Relaxed structures from a DFT study of the etch step (*Ge)2(*GeH)Ge• + CHF3(g) → (*Ge)2(*GeH)GeF + CHF2(g) (the dangling bond taking F from CHF3) on Ge(100)-(2×1), with one H on each dimer atom

They can include metastable forms, forms that only their symmetry keeps from distorting, and reference structures, such as a clean host or a free molecule. Many lattices were held, and may come from another functional. Learned potentials proposed many of the starting structures, and made any amorphous part.

A slab (1 C, 3 F, 56 Ge and 24 H atoms, net moment 1 μB), relaxed in r2SCAN+rVV10 with the first 32 atoms held:
84
Lattice="11.3135 0 0 0 11.3135 0 0 0 27.5" pbc="T T F"
H 3.677 0.849 6.007
H 9.331 0.846 6
H 4.808 1.98 6.007
H 10.467 1.982 6
H 0.846 3.674 6
H 6.505 3.677 6.007
H 1.982 4.811 6
H 7.637 4.808 6.007
H 3.674 6.503 6
H 9.334 6.505 6.007
H 4.811 7.639 6
H 10.465 7.637 6.007
H 0.849 9.334 6.007
H 6.503 9.331 6
H 1.98 10.465 6.007
H 7.639 10.467 6
Ge 2.828 0 6.937
Ge 8.485 0 6.937
Ge 0 2.828 6.937
Ge 5.657 2.828 6.937
Ge 2.828 5.657 6.937
Ge 8.485 5.657 6.937
Ge 0 8.485 6.937
Ge 5.657 8.485 6.937
Ge 1.414 1.414 8.352
Ge 7.071 1.414 8.352
Ge 4.243 4.243 8.352
Ge 9.899 4.243 8.352
Ge 1.414 7.071 8.352
Ge 7.071 7.071 8.352
Ge 4.243 9.899 8.352
Ge 9.899 9.899 8.352
Ge 11.29 0.024 9.762
Ge 2.809 2.85 9.765
Ge 8.507 2.807 9.765
Ge 0.023 5.632 9.763
Ge 5.633 5.68 9.763
Ge 2.852 8.461 9.763
Ge 8.466 8.503 9.765
Ge 5.681 11.291 9.762
Ge 4.245 1.414 11.096
Ge 7.069 4.245 11.095
Ge 9.901 7.069 11.099
Ge 1.413 9.899 11.088
Ge 9.9 1.415 11.264
Ge 1.417 4.243 11.264
Ge 4.24 7.069 11.266
Ge 7.073 9.898 11.26
Ge 2.827 -0.001 12.455
Ge 5.667 2.829 12.467
Ge 8.486 5.646 12.467
Ge 0.005 8.486 12.46
Ge 0.004 2.829 12.726
Ge 2.829 5.655 12.734
Ge 5.657 8.484 12.724
Ge 8.486 11.311 12.724
Ge 1.498 1.332 14.017
Ge 6.995 1.488 14.024
Ge 4.328 4.168 14.032
Ge 9.827 4.322 14.028
Ge 7.14 6.987 14.027
Ge 1.332 7.152 14.026
Ge 9.982 9.819 14.016
Ge 4.164 9.983 14.013
Ge 5.126 0.529 15.281
Ge 3.359 2.296 15.28
Ge 7.966 3.349 15.287
Ge 6.186 5.127 15.323
Ge 10.78 6.191 15.29
Ge 9.012 7.958 15.274
Ge 2.297 9.025 15.274
Ge 0.527 10.789 15.281
H 5.504 0.141 16.73
H 2.973 2.654 16.731
H 8.36 2.95 16.729
F 2.783 5.613 16.701
H 11.144 5.815 16.743
H 8.637 8.35 16.723
H 2.684 8.671 16.73
H 0.151 11.165 16.733
C 3.168 5.986 17.936
H 4 6.69 17.877
F 2.114 6.54 18.548
F 3.519 4.886 18.612

A slab (1 C, 3 F, 56 Ge and 24 H atoms, net moment 1 μB), relaxed in r2SCAN+rVV10 with the first 32 atoms held:
84
Lattice="11.3135 0 0 0 11.3135 0 0 0 27.5" pbc="T T F"
H 3.677 0.849 6.007
H 9.331 0.846 6
H 4.808 1.98 6.007
H 10.467 1.982 6
H 0.846 3.674 6
H 6.505 3.677 6.007
H 1.982 4.811 6
H 7.637 4.808 6.007
H 3.674 6.503 6
H 9.334 6.505 6.007
H 4.811 7.639 6
H 10.465 7.637 6.007
H 0.849 9.334 6.007
H 6.503 9.331 6
H 1.98 10.465 6.007
H 7.639 10.467 6
Ge 2.828 0 6.937
Ge 8.485 0 6.937
Ge 0 2.828 6.937
Ge 5.657 2.828 6.937
Ge 2.828 5.657 6.937
Ge 8.485 5.657 6.937
Ge 0 8.485 6.937
Ge 5.657 8.485 6.937
Ge 1.414 1.414 8.352
Ge 7.071 1.414 8.352
Ge 4.243 4.243 8.352
Ge 9.899 4.243 8.352
Ge 1.414 7.071 8.352
Ge 7.071 7.071 8.352
Ge 4.243 9.899 8.352
Ge 9.899 9.899 8.352
Ge 11.29 0.024 9.762
Ge 2.809 2.85 9.764
Ge 8.506 2.807 9.767
Ge 0.022 5.634 9.76
Ge 5.634 5.678 9.764
Ge 2.851 8.461 9.764
Ge 8.464 8.505 9.762
Ge 5.679 11.294 9.76
Ge 4.248 1.417 11.097
Ge 7.068 4.244 11.099
Ge 9.899 7.067 11.093
Ge 1.413 9.9 11.09
Ge 9.9 1.414 11.265
Ge 1.414 4.243 11.259
Ge 4.242 7.066 11.266
Ge 7.07 9.9 11.255
Ge 5.653 2.837 12.475
Ge 8.484 5.656 12.467
Ge 0.002 8.482 12.455
Ge 2.83 11.312 12.455
Ge 0.006 2.83 12.726
Ge 2.822 5.655 12.731
Ge 5.656 8.489 12.719
Ge 8.483 11.309 12.721
Ge 1.497 1.328 14.015
Ge 6.992 1.486 14.02
Ge 4.287 4.148 14.044
Ge 9.828 4.323 14.024
Ge 7.159 7.016 14.023
Ge 1.33 7.152 14.021
Ge 9.981 9.816 14.012
Ge 4.162 9.979 14.016
Ge 6.21 5.104 15.229
Ge 5.131 0.52 15.285
Ge 3.351 2.272 15.302
Ge 7.983 3.33 15.286
Ge 10.784 6.19 15.289
Ge 9.023 7.962 15.29
Ge 2.298 9.014 15.279
Ge 0.528 10.782 15.276
H 5.517 0.134 16.73
H 2.964 2.634 16.749
H 8.333 2.983 16.75
F 2.736 5.579 16.682
H 11.156 5.816 16.742
H 8.64 8.353 16.734
H 2.685 8.642 16.73
H 0.142 11.166 16.723
F 5.824 5.54 16.902
C 2.929 5.818 17.984
H 2.202 6.507 18.417
F 3.072 4.682 18.652

A slab (1 C, 3 F, 56 Ge and 24 H atoms, net moment 1 μB), relaxed in r2SCAN+rVV10 with the first 32 atoms held:
84
Lattice="11.3135 0 0 0 11.3135 0 0 0 27.5" pbc="T T F"
H 3.677 0.849 6.007
H 9.331 0.846 6
H 4.808 1.98 6.007
H 10.467 1.982 6
H 0.846 3.674 6
H 6.505 3.677 6.007
H 1.982 4.811 6
H 7.637 4.808 6.007
H 3.674 6.503 6
H 9.334 6.505 6.007
H 4.811 7.639 6
H 10.465 7.637 6.007
H 0.849 9.334 6.007
H 6.503 9.331 6
H 1.98 10.465 6.007
H 7.639 10.467 6
Ge 2.828 0 6.937
Ge 8.485 0 6.937
Ge 0 2.828 6.937
Ge 5.657 2.828 6.937
Ge 2.828 5.657 6.937
Ge 8.485 5.657 6.937
Ge 0 8.485 6.937
Ge 5.657 8.485 6.937
Ge 1.414 1.414 8.352
Ge 7.071 1.414 8.352
Ge 4.243 4.243 8.352
Ge 9.899 4.243 8.352
Ge 1.414 7.071 8.352
Ge 7.071 7.071 8.352
Ge 4.243 9.899 8.352
Ge 9.899 9.899 8.352
Ge 11.29 0.023 9.762
Ge 8.508 2.806 9.765
Ge 2.809 2.851 9.765
Ge 0.022 5.633 9.764
Ge 5.633 5.681 9.763
Ge 2.851 8.461 9.763
Ge 8.465 8.504 9.764
Ge 5.681 11.292 9.762
Ge 4.243 1.414 11.097
Ge 7.068 4.244 11.094
Ge 9.901 7.071 11.099
Ge 1.413 9.898 11.088
Ge 9.901 1.414 11.264
Ge 1.416 4.242 11.264
Ge 4.241 7.069 11.266
Ge 7.073 9.897 11.26
Ge 5.667 2.828 12.467
Ge 8.487 5.645 12.465
Ge 0.004 8.485 12.462
Ge 2.826 11.31 12.455
Ge 0.005 2.828 12.726
Ge 2.826 5.657 12.734
Ge 5.655 8.486 12.723
Ge 8.487 11.308 12.723
Ge 1.498 1.33 14.015
Ge 6.997 1.485 14.023
Ge 4.321 4.165 14.033
Ge 9.83 4.322 14.028
Ge 7.143 6.993 14.022
Ge 1.332 7.154 14.029
Ge 9.984 9.819 14.018
Ge 4.162 9.982 14.015
Ge 5.128 0.527 15.28
Ge 3.359 2.289 15.281
Ge 7.97 3.346 15.282
Ge 6.193 5.124 15.303
Ge 10.781 6.192 15.293
Ge 9.013 7.958 15.277
Ge 2.299 9.022 15.281
Ge 0.53 10.788 15.283
H 5.51 0.143 16.729
H 2.97 2.651 16.73
H 8.354 2.961 16.73
H 11.145 5.815 16.746
H 8.622 8.344 16.723
H 2.685 8.66 16.735
H 0.152 11.166 16.735
F 2.748 5.603 16.783
H 4.389 6.495 17.516
C 3.519 5.919 17.841
F 3.901 4.78 18.432
F 2.773 6.614 18.706

A slab (1 C, 3 F, 56 Ge and 24 H atoms, net moment 1 μB), relaxed in r2SCAN+rVV10 with the first 32 atoms held:
84
Lattice="11.3135 0 0 0 11.3135 0 0 0 27.5" pbc="T T F"
H 3.677 0.849 6.007
H 9.331 0.846 6
H 4.808 1.98 6.007
H 10.467 1.982 6
H 0.846 3.674 6
H 6.505 3.677 6.007
H 1.982 4.811 6
H 7.637 4.808 6.007
H 3.674 6.503 6
H 9.334 6.505 6.007
H 4.811 7.639 6
H 10.465 7.637 6.007
H 0.849 9.334 6.007
H 6.503 9.331 6
H 1.98 10.465 6.007
H 7.639 10.467 6
Ge 2.828 0 6.937
Ge 8.485 0 6.937
Ge 0 2.828 6.937
Ge 5.657 2.828 6.937
Ge 2.828 5.657 6.937
Ge 8.485 5.657 6.937
Ge 0 8.485 6.937
Ge 5.657 8.485 6.937
Ge 1.414 1.414 8.352
Ge 7.071 1.414 8.352
Ge 4.243 4.243 8.352
Ge 9.899 4.243 8.352
Ge 1.414 7.071 8.352
Ge 7.071 7.071 8.352
Ge 4.243 9.899 8.352
Ge 9.899 9.899 8.352
Ge 11.29 0.024 9.761
Ge 2.809 2.85 9.765
Ge 8.507 2.807 9.765
Ge 0.022 5.634 9.763
Ge 5.633 5.68 9.763
Ge 2.851 8.462 9.763
Ge 8.464 8.504 9.764
Ge 5.68 11.291 9.762
Ge 4.244 1.412 11.097
Ge 7.068 4.244 11.095
Ge 9.9 7.07 11.098
Ge 1.412 9.899 11.089
Ge 9.9 1.414 11.264
Ge 1.417 4.244 11.262
Ge 4.24 7.069 11.265
Ge 7.07 9.896 11.261
Ge 5.667 2.827 12.466
Ge 8.486 5.645 12.467
Ge 0.003 8.484 12.459
Ge 2.827 11.309 12.455
Ge 0.005 2.83 12.725
Ge 2.824 5.66 12.733
Ge 5.652 8.485 12.727
Ge 8.487 11.307 12.722
Ge 1.495 1.329 14.013
Ge 6.998 1.485 14.021
Ge 4.326 4.172 14.027
Ge 9.83 4.322 14.027
Ge 7.142 6.992 14.026
Ge 1.33 7.155 14.027
Ge 9.983 9.818 14.016
Ge 4.156 9.977 14.019
Ge 5.13 0.522 15.278
Ge 3.363 2.29 15.269
Ge 7.97 3.345 15.279
Ge 6.194 5.125 15.309
Ge 10.783 6.19 15.291
Ge 9.014 7.955 15.277
Ge 2.294 9.018 15.288
Ge 0.528 10.786 15.28
H 5.505 0.142 16.73
H 2.976 2.651 16.725
H 8.357 2.955 16.724
F 2.839 5.714 16.691
H 11.156 5.813 16.742
H 8.627 8.342 16.722
H 2.674 8.659 16.74
H 0.144 11.175 16.727
H 4.179 4.662 17.75
C 3.49 5.503 17.852
F 4.151 6.624 18.165
F 2.577 5.269 18.801

A slab (1 C, 3 F, 56 Ge and 24 H atoms, net moment 1 μB), relaxed in r2SCAN+rVV10 with the first 32 atoms held:
84
Lattice="11.3135 0 0 0 11.3135 0 0 0 27.5" pbc="T T F"
H 3.677 0.849 6.007
H 9.331 0.846 6
H 4.808 1.98 6.007
H 10.467 1.982 6
H 0.846 3.674 6
H 6.505 3.677 6.007
H 1.982 4.811 6
H 7.637 4.808 6.007
H 3.674 6.503 6
H 9.334 6.505 6.007
H 4.811 7.639 6
H 10.465 7.637 6.007
H 0.849 9.334 6.007
H 6.503 9.331 6
H 1.98 10.465 6.007
H 7.639 10.467 6
Ge 2.828 0 6.937
Ge 8.485 0 6.937
Ge 0 2.828 6.937
Ge 5.657 2.828 6.937
Ge 2.828 5.657 6.937
Ge 8.485 5.657 6.937
Ge 0 8.485 6.937
Ge 5.657 8.485 6.937
Ge 1.414 1.414 8.352
Ge 7.071 1.414 8.352
Ge 4.243 4.243 8.352
Ge 9.899 4.243 8.352
Ge 1.414 7.071 8.352
Ge 7.071 7.071 8.352
Ge 4.243 9.899 8.352
Ge 9.899 9.899 8.352
Ge 11.29 0.025 9.762
Ge 2.809 2.85 9.764
Ge 8.507 2.807 9.765
Ge 0.022 5.633 9.763
Ge 5.633 5.681 9.763
Ge 2.852 8.463 9.762
Ge 8.464 8.504 9.764
Ge 5.681 11.291 9.763
Ge 4.244 1.414 11.097
Ge 7.071 4.247 11.095
Ge 9.901 7.071 11.097
Ge 1.416 9.902 11.088
Ge 9.901 1.416 11.265
Ge 1.415 4.242 11.262
Ge 4.244 7.072 11.264
Ge 7.073 9.899 11.262
Ge 5.67 2.828 12.465
Ge 8.486 5.649 12.47
Ge 0.005 8.488 12.454
Ge 2.829 11.312 12.459
Ge 0.003 2.83 12.729
Ge 2.825 5.66 12.724
Ge 5.659 8.487 12.728
Ge 8.489 11.311 12.724
Ge 1.496 1.329 14.019
Ge 6.996 1.487 14.026
Ge 4.32 4.171 14.02
Ge 9.828 4.324 14.031
Ge 7.147 6.995 14.032
Ge 1.331 7.154 14.017
Ge 9.987 9.818 14.012
Ge 4.164 9.981 14.02
Ge 5.129 0.529 15.286
Ge 3.361 2.297 15.274
Ge 7.964 3.351 15.285
Ge 6.181 5.129 15.302
Ge 10.783 6.196 15.289
Ge 9.019 7.965 15.28
Ge 2.302 9.013 15.282
Ge 0.531 10.782 15.284
H 5.505 0.149 16.737
H 2.979 2.681 16.723
H 8.345 2.96 16.732
H 11.171 5.818 16.736
H 8.648 8.371 16.721
H 2.692 8.626 16.727
H 0.148 11.164 16.732
F 7.988 6.028 18.314
F 6.368 7.476 18.273
H 6.062 5.509 18.513
C 6.762 6.303 18.788
F 6.844 6.432 20.117

A slab (1 C, 3 F, 56 Ge and 24 H atoms, net moment 1 μB), relaxed in r2SCAN+rVV10 with the first 32 atoms held:
84
Lattice="11.3135 0 0 0 11.3135 0 0 0 27.5" pbc="T T F"
H 3.677 0.849 6.007
H 9.331 0.846 6
H 4.808 1.98 6.007
H 10.467 1.982 6
H 0.846 3.674 6
H 6.505 3.677 6.007
H 1.982 4.811 6
H 7.637 4.808 6.007
H 3.674 6.503 6
H 9.334 6.505 6.007
H 4.811 7.639 6
H 10.465 7.637 6.007
H 0.849 9.334 6.007
H 6.503 9.331 6
H 1.98 10.465 6.007
H 7.639 10.467 6
Ge 2.828 0 6.937
Ge 8.485 0 6.937
Ge 0 2.828 6.937
Ge 5.657 2.828 6.937
Ge 2.828 5.657 6.937
Ge 8.485 5.657 6.937
Ge 0 8.485 6.937
Ge 5.657 8.485 6.937
Ge 1.414 1.414 8.352
Ge 7.071 1.414 8.352
Ge 4.243 4.243 8.352
Ge 9.899 4.243 8.352
Ge 1.414 7.071 8.352
Ge 7.071 7.071 8.352
Ge 4.243 9.899 8.352
Ge 9.899 9.899 8.352
Ge 11.29 0.024 9.764
Ge 2.81 2.848 9.766
Ge 8.506 2.807 9.769
Ge 0.023 5.633 9.762
Ge 5.633 5.681 9.764
Ge 2.85 8.463 9.764
Ge 8.464 8.504 9.764
Ge 5.679 11.291 9.761
Ge 4.246 1.413 11.099
Ge 7.067 4.248 11.1
Ge 9.899 7.068 11.097
Ge 1.414 9.9 11.092
Ge 9.899 1.414 11.267
Ge 1.416 4.242 11.262
Ge 4.242 7.072 11.267
Ge 7.07 9.898 11.26
Ge 5.665 2.831 12.471
Ge 8.484 5.648 12.472
Ge 0 8.485 12.456
Ge 2.829 11.312 12.461
Ge 0.004 2.83 12.729
Ge 2.826 5.658 12.73
Ge 5.655 8.489 12.73
Ge 8.482 11.309 12.727
Ge 1.497 1.332 14.019
Ge 6.993 1.49 14.028
Ge 4.32 4.173 14.033
Ge 9.824 4.32 14.033
Ge 7.139 6.992 14.033
Ge 1.327 7.153 14.019
Ge 9.98 9.815 14.017
Ge 4.162 9.984 14.028
Ge 5.126 0.536 15.292
Ge 3.356 2.301 15.283
Ge 7.967 3.345 15.289
Ge 6.186 5.121 15.312
Ge 10.781 6.19 15.291
Ge 9.011 7.958 15.283
Ge 2.29 9.017 15.281
Ge 0.525 10.787 15.281
H 5.509 0.163 16.74
H 2.969 2.679 16.73
H 8.357 2.953 16.732
H 11.169 5.816 16.739
H 8.632 8.35 16.729
H 2.653 8.631 16.733
H 0.146 11.164 16.732
H 5.399 7.705 16.972
C 5.313 7.904 18.045
F 5.023 9.194 18.267
F 4.345 7.155 18.588
F 6.465 7.62 18.668
